DFT results

Formula & Space group & Case & Method & Remark & Result \\
\hline
adsorbate-free Ni(111) surface & - & ordered monolayer of the phosphonic acid C18H39O3P (R-PO(OH)2 → RPO3H* + ½ H2, R = octadecyl), 4.81 molecules per nm², 1 per cell & r2SCAN+rVV10 on rev-vdW-DF2 geometries & this kind of calculation missed its lab check; such changes were mostly too negative & change in work function on coating -1.29 eV \\
GaAs (gallium(III) arsenide) & - & vacancy–B complex (VAs–BGa), charge 0, spin 1/2, about Cs symmetry, nucleus: As with 4 Ga at 2.45 to 2.46 Å, 5.87 Å from the atom with the most spin & PBEsol on HSE06 geometries & this charge is never the stable one; the isotropic part lacks core polarization; in a test radical the isotropic part was over 25% off the all-electron value & isotropic ⁷⁵As hyperfine coupling a 87.8 MHz; axial ⁷⁵As hyperfine coupling b (A∥ = a + 2b) 6.07 MHz \\
the reaction Si2H6* → 2 SiH3* on Co/Si-terminated CoSi(100) precovered with 3.2 Me-amd per nm² & - & 1.56 nm² cell, Me-amd: N,N'-dimethylacetamidinate & rev-vdW-DF2 & not checked against measurements; it may split as it lands; the layer has a lower arrangement that the search missed & reaction energy (each species adsorbed separately) -0.71 eV \\
amorphous InGaZnO4 (a-InGaZnO4) & - & O atom (bonded to 1 In, 1 Ga and 1 Zn; 3.64 Å from the defect) at an O vacancy holding one H (charge -1; as H on metal; the missing O was bonded to 2 Ga and 1 Zn; nearest metals Ga at 1.4 Å, Zn at 1.9 Å, Ga at 2.3 Å, Ga at 3.0 Å and Zn at 3.4 Å) & DFT-r2SCAN & such values missed their lab check; a learned potential made the glass; it may ionize in a larger cell; metals trap two of the electrons, and in HSE06 such forms are almost never as stable as charge +1 & quadrupole coupling C_Q of ¹⁷O 3.54 MHz; field-gradient asymmetry η 0.45 \\
m-zirconium oxide & - & Pt-on-Zr substitution (PtZr), charge +2, spin 1, about C1 symmetry, nucleus: O with 1 Pt at 1.95 Å and 3 Zr at 2.27 to 2.65 Å, 3.02 Å from the atom with the most spin & r2SCAN on HSE06 geometries & a lower, rearranged state exists; in a test radical the isotropic part was over 25% off the all-electron value & isotropic ¹⁷O hyperfine coupling a -16.0 MHz; axial ¹⁷O hyperfine coupling b (A∥ = a + 2b) -17.9 MHz \\
a-InGaO (In:Ga = 3:1) & - & O atom (bonded to 3 In and 1 Ga; 2.78 Å from the defect) at an O vacancy holding one H (charge +1; as H on metal; the missing O was bonded to 3 In; nearest metals In at 2.2 Å, In at 2.5 Å, In at 2.6 Å, In at 2.8 Å and Ga at 3.0 Å) & DFT-r2SCAN & such values missed their lab check; a learned potential made the glass & quadrupole coupling C_Q of ¹⁷O 2.62 MHz; field-gradient asymmetry η 0.66 \\
wurtzite GaN & P63mc & Re on Ga's site, charge +2, 2 unpaired electrons, no free-carrier scattering, 1e20 defects/cm³, averaged over directions & PBEsol (partly with r2SCAN force constants) + T-matrix and Boltzmann transport & the same calculation in r2SCAN missed its lab check on dopants that give free carriers; the defect's scattering is probably a little low; leaves out scattering by the defect's spin or reorientation; from a small supercell, whose images affect the defect strongly & lattice thermal conductivity at 300 K (free paths limited by boundaries to 20 nm) 14.5 W/(m K); lattice thermal conductivity at 300 K (free paths limited by boundaries to 100 nm) 28.1 W/(m K); lattice thermal conductivity at 300 K (free paths limited by boundaries to 1000 nm) 46.2 W/(m K) \\
substitutional carbon (C_O) with additional hydrogen near the a-HfO2/a-InGaZnO4 heterointerface & - & 6.1 Å into the amorphous InGaZnO4 from interface 1 & DFT-HSE06 & one site in one model; includes a wider rearrangement of the stack; an unsure charge correction; the passivant doesn't stay bonded at the defect; its depth differs with its charge; not checked against measurements & passivation reaction energy (negative if exothermic) exchanging atoms with H2 molecules (Fermi level at mid-gap of amorphous InGaZnO4) -1.75 eV \\
In-Ga-Zn oxide (amorphous, 1:2:1 metal atomic ratio) & - & In atom (with a share of the trapped electrons; neighbours O at 2.13, 2.19 and 2.25 Å; nearest metal Ga at 2.88 Å; 2.83 Å from the defect) at interstitial H (charge -1; as a hydroxyl; nearest metals Ga at 2.4 Å, Ga at 2.4 Å, In at 2.8 Å, Ga at 2.9 Å and Ga at 3.0 Å) & DFT-r2SCAN & such values missed their lab check, which had only other elements; a learned potential made the glass; it may ionize in a larger cell; metals trap two of the electrons, and in HSE06 such forms are almost never as stable as charge +1; includes a lasting rearrangement of the glass & quadrupole coupling C_Q of ¹¹⁵In -361 MHz; field-gradient asymmetry η 0.18 \\
non-crystalline LaAlO3 & - & reaction La-O + HCl → La-Cl + H-O of one molecule with one La-O bond, at one 2.28 Å bond picked for a low transition state, with the attacked La bonded to 6 O, and the leaving O to 3 La at angles of 103° and 114° to the bond & rev-vdW-DF2 on r2SCAN+rVV10 geometries & the same calculation in r2SCAN+rVV10 missed its lab check on reaction energies; a learned potential made the glass; other bonds change too; the search is unsure in glasses with a metal; the molecule falls apart with no barrier; the attacked bond doesn't fully break & reaction energy (from the free gas and the empty glass, negative if favourable) -1.02 eV \\
HCl* + O* → OH* + Cl* on the aluminum-terminated (100) surface of NiAl & - & - & harmonic transition-state theory on RPBE//rev-vdW-DF2 & no saddle, as the path falls straight to the products; a reactant or product has no intact minimum & log10 of the backward rate constant in s⁻¹ (300 °C, per site at unit coverages) 0.4 \\
a-InZnO (In:Zn = 1:2) & - & O atom (bonded to 1 In and 3 Zn; 3.83 Å from the defect) at an O vacancy holding one H (charge +1; as H on metal; the missing O was bonded to 4 Zn; nearest metals Zn at 1.8 Å, Zn at 1.8 Å, Zn at 2.0 Å, Zn at 2.4 Å and Zn at 3.1 Å) & DFT-r2SCAN & not checked against measurements; a learned potential made the glass; without the cell's charged background, about 0.2 eV higher per unit of positive charge; with the core hole its sign may differ & initial-state O 1s binding-energy shift (relative to its element's mean in the defect-free film) 0.16 eV; initial-state O 1s binding-energy shift (relative to the same atom without the defect) 0.28 eV \\
Ga7AlAs8 & F-43m, No. 216 & Nb-on-Ga substitution (NbGa), an ordered alloy, on the 4a site with 4 As neighbours at a mean 2.46 Å & DFT-r2SCAN & - & distance from the Nb atom to its nearest neighbour, As (charge +2) 2.48 Å; displacement of the Nb atom from the lattice site (charge +2) 0.11 Å; distance from the Nb atom to its nearest neighbour, As (charge +1) 2.53 Å; displacement of the Nb atom from the lattice site (charge +1) 0.08 Å; distance from the Nb atom to its nearest neighbour, As (charge 0) 2.54 Å; displacement of the Nb atom from the lattice site (charge 0) 0.04 Å \\
monoclinic hafnium dioxide & P2_1/c, No. 14 & P-on-Hf substitution (PHf), charge -1, P relaxed off the site & HSE06 (partly with r2SCAN force constants) + T-matrix & not checked against measurements; the defect's scattering is probably a little low; a charged defect's resonance can depend on the cell's size; the host's anharmonic force constants fit less well than usual & lowest resonant phonon-scattering frequency (sharp or broad, from the scattering phase shifts) 4.5 THz \\
(111)-oriented bixbyite Y2O3 with a bare surface & - & Si atom (in C3H9Si; bonded to 3 C, and to O of the surface) of reacted SiMe3Cl (split into C3H9Si (on O and Y) and Cl (on Y)), coverage 0.52 per nm² & HSE06 ΔSCF on r2SCAN+rVV10 geometries & not checked against measurements; other products may be lower & core-level Si 2p3/2 binding-energy shift (relative to Si bonded to 3 C and Cl in gaseous SiMe3Cl) -1.21 eV \\
amorphous In-Ga-Zn oxide (In:Ga:Zn = 2:1:2) & - & O atom (bonded to 1 In, 1 Ga and 1 Zn; 2.54 Å from the defect) at interstitial H (charge +1; as a hydroxyl; nearest metals Zn at 2.5 Å, Zn at 2.5 Å, Ga at 2.5 Å, In at 2.7 Å and In at 3.2 Å) & DFT-r2SCAN & not checked against measurements; a learned potential made the glass; without the cell's charged background, about 0.2 eV higher per unit of positive charge; with the core hole its sign may differ & initial-state O 1s binding-energy shift (relative to its element's mean in the defect-free film) 0.11 eV; initial-state O 1s binding-energy shift (relative to the same atom without the defect) 0.16 eV \\
α-cristobalite SiO2(101) with 4.9 single silanols per nm² & - & band of the O-H stretch of weakly hydrogen-bonded OH bonded to Si (mixed with the O-H stretch of OH bonded to Si; one mode per cell) at the reacting site after the step B-O-H* + HfCl4 → B-O-HfCl3* + HCl (earlier: BCl3 binds at O-H and loses Cl as HCl, then H2O replaces the grafted group's Cl with OH, releasing HCl (twice)), 1.6 nm² cell & rev-vdW-DF2 & not checked against measurements; the product may have lower forms & infrared intensity (per cell, field normal to the surface) 0.8 km/mol \\
orthorhombic antimony(III) selenide & - & Ru interstitial (Ru_i) & r2SCAN+rVV10 with HSE06 band edges & a lower state may be missing; a further charge may be stable & highest stable charge 3 e; lowest stable charge -2 e \\
dissociation of adsorbed Si2H6 to adsorbed SiH3SiH2 and H on Mo(110) with 2.3 preadsorbed acetylacetonate ligands per nm² & - & 1.75 nm² cell, acac: acetylacetonate & harmonic transition-state theory on rev-vdW-DF2 & this method missed its lab check on clean surfaces' barriers; the layer has a lower arrangement that the search missed; further bonds break past the saddle & log10 of the reaction probability per collision from the gas (300 °C, if the layer doesn't block it) 0.0 \\
a-GaZnO (Ga:Zn = 1:1) & - & Zn atom (bonded to 4 O; 3.55 Å from the defect) at an O vacancy (charge +2; the missing O was bonded to 3 Ga; nearest metals Ga at 1.8 Å, Ga at 1.8 Å, Ga at 2.3 Å, Zn at 3.3 Å and Zn at 3.4 Å) & HSE06 on r2SCAN geometries & such values missed their lab check; a learned potential made the glass; includes a lasting rearrangement of the glass & quadrupole coupling C_Q of ⁶⁷Zn 21.9 MHz \\
InAl3P4 & P-43m, No. 215 & Sn-on-P substitution (SnP), an ordered alloy, in the growth that favours it most, with chemical potentials relative to the elements of 0 eV for Sn and -0.76 eV for P & r2SCAN with HSE06 band edges & the defect may not keep this charge in a larger cell; an unsure finite-size correction; not checked against measurements & formation energy with Fermi level at valence band top (charge +4) 2.30 eV \\
Al3Sc (scandium trialuminide) & Pm-3m, No. 221 & isolated 3.07 nm thick (111) slab, 13 atomic layers, with 3.5 F atoms/nm² adsorbed in an ordered layer on the top face, 300 K, current along [10-1] & DFT-r2SCAN & not checked against measurements & ballistic conductance per width (Fermi level shifted by -0.2 eV) 14.9 G₀/nm; ballistic conductance per width (Fermi level shifted by -0.1 eV) 14.0 G₀/nm; ballistic conductance per width (Fermi level shifted by +0.1 eV) 14.8 G₀/nm; ballistic conductance per width (Fermi level shifted by +0.2 eV) 14.1 G₀/nm \\
Si & Fd-3m & Hf on Si's site at the 30° Shockley partial, Burgers vector 1/6⟨112⟩, line along ⟨110⟩, glide plane (111), core structure: glide set, with its core atoms paired along the line, one defect per 15.4 Å of line & HSE06 on r2SCAN geometries & the same calculation in r2SCAN missed its lab check & binding energy to the dislocation (positive if they attract, charge 0) 1.09 eV \\
bare (010) β-Ga2O3 & - & surface O atom (bonded to 2 Ga, and to C of the adsorbate; 0.1 Å above the adsorbate-free surface's top heavy atom) beside intact adsorbed Mo(CO)6, coverage 0.73 per nm² & PBEsol ΔSCF on r2SCAN+rVV10 geometries & its lab check passed, but had no case like this; the surface is metastable, as it has a lower form & core-level O 1s binding energy (from the vacuum level of the adsorbate-free surface, calibrated to one measured line) 538.36 eV; core-level O 1s binding-energy shift (relative to the substrate's own line) 1.93 eV \\
amorphous In-Zn oxide (In:Zn = 5:1) & - & In atom (bonded to 6 O; 2.80 Å from the defect) at interstitial H (charge -1; as a hydroxyl; nearest metals In at 2.6 Å, In at 2.8 Å, In at 2.8 Å, In at 2.8 Å and In at 2.8 Å) & HSE06 on r2SCAN geometries & such values missed their lab check, which had only other elements; a learned potential made the glass; it may ionize in a larger cell; metals trap two of the electrons, and in HSE06 such forms are almost never as stable as charge +1; includes a lasting rearrangement of the glass & quadrupole coupling C_Q of ¹¹⁵In 241 MHz \\
W-site Nb next to a Se-site O in an unsupported 2H-WSe2 monolayer & - & - & DFT-HSE06 & not checked against measurements & formation energy when neutral (from bcc Nb, O2 gas, bcc W and solid Se) -2.49 eV \\
Ge at an Ru site in a-Ru50Ti50 & - & mean over sites & DFT-r2SCAN & this method missed its lab check; a learned potential made the glass; sites were chosen for an easy hop of the host's atom & activation energy of the vacancy hop relative to Ru's own (barrier difference less binding) -0.27 eV \\
HI adsorbed on Al-terminated Al3Ta(110) precovered with 6.5 I per nm² & - & 1.4 nm² cell & optB88-vdW//rev-vdW-DF2 & the same calculation in rev-vdW-DF2 missed its lab check on clean surfaces; the layer has a lower arrangement that the search missed & adsorption energy (negative if bound) -0.33 eV \\
non-crystalline HfAl2O5 & - & reaction Hf-O + NH3 → Hf-NH2 + H-O of one molecule with one Hf-O bond, at one 2 Å bond picked as typical, with the attacked Hf bonded to 7 O, and the leaving O to 1 Al and 2 Hf at angles of 103° and 121° to the bond & r2SCAN+rVV10 & a learned potential made the glass & zero-point correction to the energy of the molecule beside the bond before it reacts (relative to the free gas and the empty glass) 0.19 eV \\
NiAl(110)/wz-AlN(0001)/NiAl(110) stack in short circuit & - & 8 cation planes thick, CsCl-type NiAl strained to fit the film, abrupt single-domain model, polarized from bottom to top, with one N moved from the film's outermost layer into the electrode at the bottom interface, one per 42 Å², neutral cell, planes counted from the interface that the polarization points away from & r2SCAN+rVV10 & not checked against measurements; the electrode is strained by up to 6.0%; an electrode reconstructed & mean cation Bader charge in cation plane 1 2.07 e; mean cation Bader charge in cation plane 2 2.40 e; mean cation Bader charge in cation plane 3 2.40 e; mean cation Bader charge in cation plane 4 2.40 e; mean cation Bader charge in cation plane 5 2.40 e; mean cation Bader charge in cation plane 6 2.40 e \\
MgO & Fm-3m & Hf on Mg's site, charge 0, spin 1, about C2h symmetry, nucleus: O with 5 Mg at 2.03 to 2.18 Å and 1 Hf at 2.21 Å, 2.21 Å from the atom with the most spin, mean of 2 alike & DFT-HSE06 & - & net p spin on the atom (in its PAW sphere) 0.023 electrons \\
gaseous Sn(NH2)Cl3 & - & - & ωB97X-D3(BJ) & - & dipole moment 2.57 D \\